{"compound": "chlorine-covered (110) surface of silicon", "system": "reaction AsH3(g) + Cl* → AsH2* + HCl(g) (exchange with a surface group; the two bonds swap partners) at a surface Si atom, 1.25 nm² supercell", "method": "HSE06-D3(BJ)//r2SCAN+rVV10", "remark": "not checked against measurements; includes the strain of a crowded layer", "ΔE‡ relative to the adsorbed reactants [eV]": 3.12, "E(TS) − E(separated reactants) [eV]": 2.91}